{"compound": "zincblende silicon carbide", "system": "V_C–B_C center, 3C polytype, charge 0, spin 1/2, about Cs symmetry, nucleus: Si with 3 C at 1.87 to 1.92 Å, with the most spin", "method": "PBEsol on HSE06 geometries", "remark": "not a gapped ground state in this method", "atomic spin population (Voronoi partitioning) [electrons]": 0.087}
{"compound": "monoclinic HfO2", "space_group": "P21/c", "system": "S on O's site next to W on Hf's site, charge 0, spin 1, on the O site with 3 Hf at a mean 2.08 Å, about C1 symmetry, nucleus: Hf with 6 O at 2.03 to 2.34 Å and 1 S at 2.39 Å, 4.4 Å from the atom with the most spin", "method": "PBEsol on HSE06 geometries", "atomic spin population (Voronoi partitioning) [electrons]": 0.024}